Crystal & Symmetry & Case & Functional & Result & observed \\
\hline
BiI$_6$K$_2$Rb & R3 & Cs replacing K (site 1 of 2), 1-in-8 replacement & r2SCAN meta-GGA & lattice parameter a 8.867 Å; lattice parameter c 22.20 Å; average distance from the impurity site to the 6 nearest atoms 3.915 Å; lattice volume change on a per-atom basis 0.381 % & - \\
tetragonal MgBi$_{2}$O$_{6}$ & P4$_{2}$/mnm, No. 136 & Mg-site Co, on 1 of 4 sublattice sites & r2SCAN meta-GGA & lattice parameter a 4.835 Å; lattice parameter c 9.794 Å; average distance from the impurity site to the 6 nearest atoms 2.039 Å; lattice volume change on a per-atom basis -0.002 % & - \\
K2OsO2Cl4 & I4/mmm & - & HSE06 hybrid DFT & lattice parameter a 7.129 Å; lattice parameter c 8.850 Å; crystallographic density D$_{x}$ 3.266 g/cm^3; average nearest-neighbour interatomic distance 2.382 Å; shortest nearest-neighbor distance 1.719 Å & a = 6.991, c = 8.752 Å (tetragonal, X-ray diffraction), density 3.42 g/cm³ \\
orthorhombic LaPtNi$_{4}$ & Cmmm, No. 65 & - & r2SCAN meta-GGA & lattice parameter a 4.903 Å; cell parameter along the b axis 9.095 Å; lattice parameter c 4.004 Å; crystallographic density D$_{x}$ 10.58 g/cm^3; average nearest-neighbour interatomic distance 2.526 Å; mean nearest-neighbour (NN) distance of nickel for a coordination number of 8 2.509 Å & - \\